Calculated properties

Formula	Symmetry	System	Method	Result
elemental ruthenium	P63/mmc, No. 194	ordered alloy formed by replacing 1 out of every 16 Ru atoms with S, neutral Ru15S cell of symmetry Pm	GGA-PBEsol	lattice constant a_avg expressed for the parent unit cell 2.692 Å; mean b-axis length of the host's cell 2.704 Å; c_avg (host-cell basis) 4.258 Å; mean lattice angle γ of the host cell 120.03 deg
W	Im-3m	ordered alloy with Re on 1 of 16 W sites, neutral W15Re cell of symmetry Pm-3m	RPBE	lattice constant a_avg expressed for the parent unit cell 3.191 Å